DFT results

Pb₂Hf₂B (space group #164) by r2SCAN → net magnetization 0.15 μB per atom
Al₃ScSr₄O₁₀ (space group #30) by r2SCAN → net magnetization 0.00 μB per atom
YSrAsS (space group #160) by r2SCAN → net magnetization 0.00 μB per atom
SnNiLu (space group #62) by r2SCAN → net magnetization 0.00 μB per atom
NbSiSb (space group #129) by r2SCAN → net magnetization 0.00 μB per atom
C₅H₃O₄ (space group #14) by r2SCAN → net magnetization 0.00 μB per atom
Cu₂Tl₂GeS₄ (space group #5) by HSE06+D3 → net magnetization 0.00 μB per atom
Nd4CdS5F4 (space group P4/nmm) by PBEsol (remark: 4f moments left out) → net magnetization 0.00 μB per atom
ZnRb₂O₂ (space group #72) by r2SCAN → net magnetization 0.00 μB per atom
Ir4In3GaB2 (space group C2) by r2SCAN → net magnetization 0.00 μB per atom
PtBa₃N (space group #14) by r²SCAN+rVV10 → net magnetization 0.00 μB per atom
K3ScBr6 (space group C2) by r²SCAN+rVV10 → net magnetization 0.00 μB per atom
BaCa2Te3 (space group I4/mmm) by r²SCAN+rVV10 → net magnetization 0.00 μB per atom
InAlS3 (space group Pnma) by r²SCAN+rVV10 → net magnetization 0.00 μB per atom
NiZnF₆ (space group #163) by r²SCAN+rVV10 → net magnetization 0.00 μB per atom
RuLa₂LiAs (space group #160) by r2SCAN → net magnetization 0.00 μB per atom
GaRhSc₂ (space group #123) by r2SCAN → net magnetization 0.00 μB per atom
Ga₄CuCo₂ (space group #166) by r2SCAN → net magnetization 0.00 μB per atom
GdBrCl (space group #186) by r²SCAN+rVV10 → net magnetization 0.00 μB per atom
Ba2BiScO6 (space group Fm-3m) by r²SCAN+rVV10 → net magnetization 0.00 μB per atom
Hf5N6 (space group R-3m) by r2SCAN → net magnetization 0.00 μB per atom
La₃CaH₁₁ (space group #160) by r2SCAN → net magnetization 0.00 μB per atom
omeiite (OsAs2) (space group Pnnm) by r²SCAN+rVV10 → net magnetization 0.00 μB per atom
ZrRhSi (space group Pnma) by r2SCAN → net magnetization 0.00 μB per atom
ZnCaP₂O₇ (space group #4) by r²SCAN+rVV10 → net magnetization 0.00 μB per atom
GaTl₅S₄ (space group #2) by optB86b-vdW → net magnetization 0.00 μB per atom
Pd2CuAg5 (space group I4mm) by r2SCAN → net magnetization 0.00 μB per atom
Cu₄TeI₂ (space group #164) by HSE06+D3 → net magnetization 0.00 μB per atom
TlBiAs₂O₈ (space group #6) by r²SCAN+rVV10 → net magnetization 0.00 μB per atom
Fe₂SbTe₃ (space group #6) by r2SCAN → net magnetization 0.00 μB per atom
Ni₁₆Dy₆Ge₇ (space group #225) by r2SCAN (remark: 4f moments left out) → net magnetization 0.00 μB per atom
V₂BN (space group #63) by r²SCAN+rVV10 → net magnetization 0.00 μB per atom